Calculated properties

When a C atom (in C6H17HfN2O; bonded to 3 H and N; 3.1 Å above the adsorbate-free surface's top heavy atom) of the adsorbed product of the step O-Hf(NEtMe)3* + H2O → O-Hf(NEtMe)2(OH)* + HNEtMe (earlier: Hf(NEtMe)4 binds at O-H and loses NEtMe as HNEtMe) on OH-terminated α-cristobalite SiO₂(101) bearing 4.9 single Si–OH groups per square nanometer (0.61 nm⁻² coverage) is calculated with r2SCAN ΔSCF on r2SCAN+rVV10 geometries (remark: not checked against measurements; the product may have lower forms), the C 1s binding-energy shift relative to gas-phase Hf(NEtMe)4 (C bonded to 3 H and N), averaged over 4 atoms of this kind is 0.28 eV, the initial state contribution to the C 1s XPS shift relative to C bonded to 3 H and N in Hf(NEtMe)4 vapour, mean of 4 such atoms is 0.62 eV and the final-state part of the C 1s binding-energy shift vs. the mean of 4 C atoms bonded to 3 H and N in gas-phase Hf(NEtMe)4 is -0.34 eV.

When a C atom (in C6H18N3Sn; bonded to 3 H and N; one of 6 alike) of reacted Sn(NMe2)4 (split into C6H18FN3Sn (with F from the slab, with no bond to the surface) and C2H6N (on Si)) on Si(100)-(2×1) with two F atoms per dimer, one at each end (0.85 nm⁻² coverage) is calculated with PBEsol ΔSCF on r2SCAN+rVV10 geometries (remark: not checked against measurements; other products may be lower), the C 1s core-level shift (CLS) referenced to C with 3 H and one N as bonded neighbors in the isolated Sn(NMe2)4 molecule is 0.48 eV.

We ran PBEsol ΔSCF on HSE06 geometries on a C atom (bonded to 1 H at 1.11 Å and 3 Si at 1.93 to 1.94 Å; bonded to the added H; 3.9 Å into the 4H-SiC from the interface at the Si face (0001) of 4H-SiC) at interstitial H (charge +1; 4.6 Å into the 4H-SiC from the interface at the Si face (0001) of 4H-SiC) in a stack of Al₂O₃ on (0001) 4H-SiC (remark: atoms' shifts narrowly missed their lab check; one small model of the interface) and found that its C 1s core-level shift relative to the same atom in the defect-free structure is 1.37 eV, its initial-state contribution to the C 1s core-level shift relative to the same atom without the defect is 1.38 eV and its C 1s chemical shift due to final-state effects, relative to the same atom in the defect-free system is -0.01 eV.

When a C atom (in a molecule with no bond to the surface; bonded to H, 2 C and Ru; C-C 1.41 to 1.42 Å, C-Ru 2.21 Å; one of 6 alike) of intact adsorbed (benzene)(1,3-cyclohexadiene)ruthenium on hydroxylated α-Al₂O₃(0001) surface with 15.3 bridging OH groups per nm² (0.73 nm⁻² coverage) is calculated with HSE06 ΔSCF on r2SCAN+rVV10 geometries (remark: not checked against measurements), the core-level C 1s binding-energy shift (relative to C bonded to H, 2 C and Ru in gaseous Ru(C6H6)(chd), a mean over 6 such atoms) is -0.92 eV.

When a C atom (in C4H10AlO; bonded to 3 H and C; one of 2 alike) of the adsorbed product of the step AlMe2(OiPr) → AlMe(OiPr)* + Me* on uncovered (111) face of platinum (0.94 nm⁻² coverage) is calculated with PBEsol ΔSCF on r2SCAN+rVV10 geometries (remark: not checked against measurements; the program warned about the relaxation's electronic state; the product may have lower forms), the core-level C 1s binding-energy shift (relative to C bonded to 3 H and C in gaseous AlMe2(OiPr), after adding the adsorbate-free surface's work function) is -0.56 eV.

When a C atom (bonded to 2 H, C and Al; C-C 1.54 Å, C-Al 2.01 Å) of intact adsorbed AlEt3 on amorphous HfO₂ surface with F at an areal density of 6.7 atoms/nm² (0.84 nm⁻² coverage) is calculated with r2SCAN ΔSCF on r2SCAN+rVV10 geometries (remark: not checked against measurements; one small patch, and a learned potential made the glass; the surface is metastable, as it has a lower form), the ΔEB(C 1s) with C bonded to 2 H, C and Al in gas-phase AlEt3 as zero is -0.51 eV, the initial-state core-level binding-energy shift of C 1s relative to C bonded to 2 H, C and Al in TEAl gas is 0.82 eV and the ΔEFS, final-state C 1s shift relative to C with 2 H, C and Al neighbours in free triethylaluminium is -1.33 eV.

We ran r2SCAN ΔSCF on r2SCAN+rVV10 geometries on a C atom (bonded to H, 2 C and Mg; one of 6 alike) of intact adsorbed MgCp2 on bare, unpassivated (100) TiN (0.86 nm⁻² coverage) (remark: not checked against measurements; partly dissociated, with a bond stretched by over 18%; the hole is probably overscreened in this small cell; a charge-transfer final state, so the main line may lie higher) and found that its core-level C 1s binding-energy shift (relative to C bonded to H, 2 C and Mg in gaseous MgCp2, after adding the adsorbate-free surface's work function) is -1.85 eV and its final-state (screening) part of the C 1s shift (relative to C bonded to H, 2 C and Mg in gaseous MgCp2, after adding the adsorbate-free surface's work function) is -1.92 eV.

We ran PBEsol ΔSCF on r2SCAN+rVV10 geometries on a C atom (in C9H24HfN3; bonded to 3 H and N; C-N 1.46 Å; one of 2 alike) of the adsorbed product of the step N-H* + Hf(NEtMe)4 → N-Hf(NEtMe)3* + HNEtMe on β-Si₃N₄(0001) surface with 6.0 NH₂ and 6.0 NH groups per nm² (0.67 nm⁻² coverage) (remark: not checked against measurements; the product may have lower forms) and found that its C 1s binding-energy shift relative to gas-phase Hf(NEtMe)4 (C bonded to 3 H and N), averaged over 4 atoms of this kind is -1.62 eV.

We ran all-electron r2SCAN ΔSCF on r2SCAN+rVV10 geometries on a C atom (bonded to H, C and N; the higher in binding energy of 2 such) of gaseous imidazole (free gas-phase molecule) and found that its C 1s binding energy shift relative to C bonded to 4 H in gas-phase CH₄ is 0.41 eV.

When a C atom (bonded to 3 H and C; one of 6 alike) of intact adsorbed SiH2(NHtBu)2 on clean (001) face of TiSi₂ in the C54 structure (0.64 nm⁻² coverage) is calculated with PBEsol ΔSCF on r2SCAN+rVV10 geometries (remark: not checked against measurements; the thin slab distorts; the surface is metastable, as it has a lower form; at best metastable, as a reacted form is lower; the hole is probably overscreened in this small cell), the core-level C 1s binding-energy shift (relative to C bonded to 3 H and C in gaseous SiH2(NHtBu)2, after adding the adsorbate-free surface's work function) is -0.96 eV.

When a defect pair of carbon incorporated on the oxygen sublattice and a lithium interstitial in beta-gallia (charge +1, on the O site with 3 Ga at 1.84 to 1.94 Å, atom: C with 1 O at 1.60 Å and 3 Ga at 1.93 to 1.98 Å, part of the defect) is calculated with r2SCAN ΔSCF (remark: such values missed their lab check; less sure, as charge may have moved towards the hole), the C 1s core-level binding energy shift relative to interstitial C in charge state +4 is -7.86 eV and the final-state contribution to the C 1s core-level shift relative to interstitial C in charge state +4 is -0.93 eV.

When a C atom (bonded to 3 H and C) of intact adsorbed Si(nPr)(OMe)3 on hydroxylated m-ZrO₂(-111) slab with 4.5 bridge-bonded OH per nm² of surface (0.75 nm⁻² coverage) is calculated with PBEsol ΔSCF on r2SCAN+rVV10 geometries (remark: not checked against measurements; a bond of the surface opens), the core-level C 1s binding-energy shift (relative to C bonded to 3 H and C in gaseous Si(nPr)(OMe)3) is -0.15 eV.

When a C atom (bonded to 3 H and Si; one of 3 alike) of intact adsorbed SiMe3(NMe2) on hydroxylated wurtzite ZnO(0001), with 5.6 bridging OH per nm² (coverage 0.92 per nm²) is calculated with r2SCAN ΔSCF on r2SCAN+rVV10 geometries (remark: not checked against measurements; the slab has an unscreened polarization field; a bond of the surface opens), the C 1s core-electron binding energy (CEBE) relative to that of C with 3 H and one Si as bonded neighbours in the free Me3SiNMe2 molecule is -1.27 eV, the C 1s BE shift (initial-state only, vs. C bound to 3 H and Si in TMSDMA gas) is -0.09 eV and the final-state (relaxation) part of the C 1s binding-energy shift vs C bound to 3 H and one Si in gaseous (dimethylamino)trimethylsilane is -1.18 eV.

When a C atom (bonded to 3 H and Al; C-Al 2.00 Å; one of 2 alike) of intact adsorbed AlMe3 on (10-10)-oriented AlN whose outermost Al atoms each carry one NH₂ and whose outermost N atoms each carry one H (1.08 nm⁻² coverage) is calculated with r2SCAN ΔSCF on r2SCAN+rVV10 geometries (remark: not checked against measurements), the C 1s core-electron binding energy shift (ΔCEBE) relative to C attached to 3 H and Al in an isolated Al(CH3)3 molecule is -2.24 eV, the initial-state component of the C 1s chemical shift with respect to C with one Al and 3 H neighbours in trimethylaluminium vapour is -1.00 eV and the C 1s core-level shift, final-state (screening) term, referenced to C bound to 3 H and Al in gaseous Al(CH3)3 is -1.24 eV.

We ran r2SCAN ΔSCF on r2SCAN+rVV10 geometries on a C atom (bonded to 2 H, C and Zn; one of 2 alike) of intact adsorbed ZnEt2 on uncovered (111) face of copper (0.67 nm⁻² coverage) (remark: not checked against measurements; at best metastable, as a reacted form is lower) and found that its core-level C 1s binding-energy shift (relative to C bonded to 2 H, C and Zn in gaseous ZnEt2, after adding the adsorbate-free surface's work function) is -1.65 eV, its initial-state part of the C 1s shift (relative to C bonded to 2 H, C and Zn in gaseous ZnEt2, after adding the adsorbate-free surface's work function) is 0.98 eV and its final-state (screening) part of the C 1s shift (relative to C bonded to 2 H, C and Zn in gaseous ZnEt2, after adding the adsorbate-free surface's work function) is -2.63 eV.

We ran HSE06 ΔSCF on r2SCAN+rVV10 geometries on a C atom (in C5HF6O2; bonded to 3 F and C; one of 2 alike) of reacted hexafluoroacetylacetone (enol) (split into C5HF6O2 (on In) and H (on O)) on fluorinated bixbyite In2O3(111), with 3.4 bridging F per nm² (coverage 0.56 per nm²) (remark: not checked against measurements; other products may be lower) and found that its C 1s core-level shift relative to C bonded to 3 F and C in gas-phase Hhfac, averaged over 2 such atoms is -1.05 eV.

When a C atom (bonded to 2 H, C and Ga; one of 3 alike) of intact adsorbed GaEt3 on bare MgO(100) (coverage 0.71 per nm²) is calculated with r2SCAN ΔSCF on r2SCAN+rVV10 geometries (remark: not checked against measurements), the ΔEB(C 1s) vs. C bonded to 2 H, C and Ga in the free GaEt3 molecule is -1.49 eV, the ΔBE_initial(C 1s) vs C bonded to 2 H, C and Ga in gas-phase GaEt3 is -0.49 eV and the final-state (screening) part of the C 1s shift (relative to C bonded to 2 H, C and Ga in gaseous GaEt3) is -1.00 eV.

When a C atom (bonded to 3 H and Al) of gaseous methylaluminium (AlMe) (isolated molecule) is calculated with CCSD(T) with a fixed core hole on r2SCAN+rVV10 geometries (remark: its lab check passed, but lacked some of these elements), the C 1s binding energy shift relative to C bonded to 4 H in gas-phase CH₄ is -1.53 eV.

When a C atom (bonded to H and 2 C; one of 3 alike) of intact adsorbed pyridine on 0.25 ML O(hcp)/Ru(0001)-(2×2) (0.99 nm⁻² coverage) is calculated with RPBE ΔSCF on r2SCAN+rVV10 geometries (remark: not checked against measurements), the core-level C 1s binding-energy shift (relative to C bonded to H and 2 C in gaseous pyridine, a mean over 3 such atoms, after adding the adsorbate-free surface's work function) is -1.02 eV.

We ran r2SCAN ΔSCF on r2SCAN+rVV10 geometries on a C atom (in C9H21O3Ti; bonded to H, O and 2 C; one of 3 alike) of the adsorbed product of the step Si-H* + Ti(OiPr)4 → Si-Ti(OiPr)3* + iPrOH on H-terminated Si₀.₅Ge₀.₅(100)-(2×1) (one H per dimer atom) (0.82 nm⁻² coverage) (remark: not checked against measurements; one random arrangement of the alloy; the product may have lower forms) and found that its core-level C 1s binding-energy shift (relative to C bonded to H, O and 2 C in gaseous Ti(OiPr)4) is -0.40 eV, its initial-state part of the C 1s shift (relative to C bonded to H, O and 2 C in gaseous Ti(OiPr)4) is 0.84 eV and its final-state (screening) part of the C 1s shift (relative to C bonded to H, O and 2 C in gaseous Ti(OiPr)4) is -1.24 eV.

When a C atom (bonded to H, 2 C and Ru; C-C 1.44 to 1.46 Å, C-Ru 2.12 Å; one of 2 alike) of intact adsorbed Ru(EtCp)2 on bare, unpassivated (110) RuAl (1.00 nm⁻² coverage) is calculated with RPBE ΔSCF on r2SCAN+rVV10 geometries (remark: not checked against measurements; partly dissociated, with a bond stretched by over 18%; at best metastable, as a reacted form is lower), the core-level C 1s binding-energy shift (relative to C bonded to H, 2 C and Ru in gaseous Ru(EtCp)2, a mean over 2 such atoms, after adding the adsorbate-free surface's work function) is -1.02 eV.

When a defect pair of a carbon antisite on the silicon site and a silicon antisite on the carbon site in 4H-silicon carbide (4H polytype, charge 0, on the Si site with 4 C at 1.88 to 1.89 Å and the C site with 4 Si at 1.88 to 1.90 Å, atom: C with 3 C at 1.65 to 1.66 Å and 1 Si at 1.85 Å, part of the defect) is calculated with PBEsol ΔSCF on r2SCAN geometries (remark: such values missed their lab check), the C 1s XPS chemical shift vs. the mean of all carbon sites in the defect-free crystal is 2.21 eV.

When a C atom (in CH3O3S; bonded to 3 H and S) of the adsorbed product of the step OH* + MeSO3H → O3SMe* + H2O on rutile SnO₂(110) hydroxylated to 4.7 terminal OH and 4.7 bridging OH per nm² (0.78 nm⁻² coverage) is calculated with PBEsol ΔSCF on r2SCAN+rVV10 geometries (remark: not checked against measurements; the product may have lower forms), the C 1s binding energy shift with respect to C bound to 3 H and one S in gaseous methanesulfonic acid is -1.55 eV.

When a C atom (in CH2O; bonded to H and O, and to W of the surface) of reacted HCOOH (split into CH2O (on W) and O (on W)) on W(110) slab with a p(2×1) array of O adatoms in threefold-coordinated hollows (½ monolayer) (0.88 nm⁻² coverage) is calculated with RPBE ΔSCF on r2SCAN+rVV10 geometries (remark: not checked against measurements; other products may be lower), the EB(C 1s) + φ(adsorbate-free surface) − EB(C 1s of gaseous HCOOH, site bonded to H and 2 O) is -6.25 eV.

We ran RPBE ΔSCF on r2SCAN+rVV10 geometries on a C atom (bonded to 3 H and C; one of 6 alike) of intact adsorbed 2,2,6,6-tetramethyl-3,5-heptanedione (enol) on uncovered (110) face of molybdenum (0.65 nm⁻² coverage) (remark: not checked against measurements) and found that its core-level C 1s binding-energy shift (relative to C bonded to 3 H and C in gaseous Hthd, a mean over 6 such atoms, after adding the adsorbate-free surface's work function) is -0.96 eV.

We ran RPBE ΔSCF on r2SCAN+rVV10 geometries on a C atom (bonded to 3 H and C; C-C 1.51 Å; one of 2 alike) of intact adsorbed Ir(acac)3 on uncovered (111) face of iridium (0.63 nm⁻² coverage) (remark: not checked against measurements) and found that its core-level C 1s binding-energy shift (relative to C bonded to 3 H and C in gaseous Ir(acac)3, after adding the adsorbate-free surface's work function) is -0.77 eV.

We ran r2SCAN ΔSCF on r2SCAN+rVV10 geometries on a C atom (in C2H4; bonded to 3 H and C) of reacted GaEt3 (split into C2H5Ga (on Ta), C2H5 (on Ta), C2H4 (on Ta) and H (on Ta)) on bare Ta(110) (coverage 0.81 per nm²) (remark: not checked against measurements; other products may be lower) and found that its C 1s core-level shift vs. C bonded to 3 H and C in gaseous TEGa (adsorbate-free surface work function added) is -0.42 eV, its initial-state part of the C 1s shift (relative to C bonded to 3 H and C in gaseous GaEt3, after adding the adsorbate-free surface's work function) is 2.37 eV and its final-state (screening) part of the C 1s shift (relative to C bonded to 3 H and C in gaseous GaEt3, after adding the adsorbate-free surface's work function) is -2.79 eV.

We ran r2SCAN ΔSCF on r2SCAN+rVV10 geometries on a C atom (bonded to O and Ni, and to Si of the surface) of intact adsorbed Ni(CO)4 on bare NiSi (010) substrate (Pnma axes, b < a, c) (0.89 nm⁻² coverage) (remark: not checked against measurements; the thin slab distorts; the surface is metastable, as it has a lower form; partly dissociated, with a bond stretched by over 18%; at best metastable, as a reacted form is lower) and found that its C 1s BE shift (adsorbate-free surface WF added, ref. C bound to O and Ni in Ni(CO)₄ gas) is -3.69 eV, its initial-state part of the C 1s shift (relative to C bonded to O and Ni in gaseous Ni(CO)4, after adding the adsorbate-free surface's work function) is 0.21 eV and its final-state (screening) part of the C 1s shift (relative to C bonded to O and Ni in gaseous Ni(CO)4, after adding the adsorbate-free surface's work function) is -3.90 eV.

When a C atom (bonded to H and 2 O) of intact adsorbed HCOOH on bare, unpassivated (111) Cu₂O (0.81 nm⁻² coverage) is calculated with r2SCAN ΔSCF on r2SCAN+rVV10 geometries (remark: not checked against measurements; another termination may be more stable; the surface is metastable, as it has a lower form; partly dissociated, with a bond stretched by over 18%; includes a rearrangement of the slab; less sure, as electrons probably drifted into a level that the hole pulls down), the C 1s core-level shift relative to C bonded to H and 2 O in gas-phase HCOOH is -2.68 eV and the final-state (screening) contribution to the C 1s binding-energy shift relative to C bonded to H and 2 O in gaseous HCOOH is -3.43 eV.

We ran r2SCAN ΔSCF on r2SCAN+rVV10 geometries on a C atom (bonded to 3 H and N; one of 4 alike) of intact adsorbed SiMe2(NMe2)2 on uncovered (0001) face of cobalt (1.19 nm⁻² coverage) (remark: not checked against measurements; the hole is probably overscreened in this small cell) and found that its EB(C 1s) + Φ(adsorbate-free surface) − EB(C 1s, C bonded to 3 H and N in SiMe2(NMe2)2 gas) is -0.19 eV.

We ran PBEsol ΔSCF on r2SCAN+rVV10 geometries on a C atom (bonded to 3 H and C) of intact adsorbed acetic acid on fluorine-terminated anatase TiO₂(101) (5.2 terminal F/nm², 5.2 bridging F/nm²) (0.86 nm⁻² coverage) (remark: not checked against measurements) and found that its C 1s core-level shift with respect to C bound to 3 H and another C in gaseous AcOH is 0.03 eV.

We ran PBEsol ΔSCF on r2SCAN+rVV10 geometries on a C atom (bonded to 3 H and C; one of 2 alike) of intact adsorbed ZnEt2 on amorphous InGaZnO₄ with 6.9 OH groups/nm² (0.43 nm⁻² coverage) (remark: not checked against measurements; one small patch, and a learned potential made the glass; the surface is metastable, as it has a lower form) and found that its C 1s binding energy shift vs. C bonded to 3 H and C in gas-phase DEZ is -1.36 eV.